DFT results

2D heterostructure platinum disulfide/PtSSe by r2SCAN+rVV10 with HSE06 band edges -> electron barrier from the lower sheet into the upper -0.290 eV
PtTe/single-layer phosphorene by r2SCAN+rVV10 -> unrelaxed work of separation 0.334 J/m², spacing 3.44 Å, work function of the contact 4.76 eV, change of vacuum level on adding the sheet 0.0731 eV